DFT results

Calculations on orthorhombic OsY3 (#62) (r2SCAN-relaxed structure, c < a < b) with HSE06 yield a ρ₀λ product along a (constant mean free path approximation) of 36.2 ×10⁻¹⁶ Ω m², a resistivity–mean free path product for transport along b, constant-λ approximation of 32.7 ×10⁻¹⁶ Ω m², a resistivity–mean free path product for transport along c, constant-λ approximation of 30.5 ×10⁻¹⁶ Ω m² and a ρ0λ from the directionally averaged conductivity in the constant-mean-free-path approximation of 33.0 ×10⁻¹⁶ Ω m².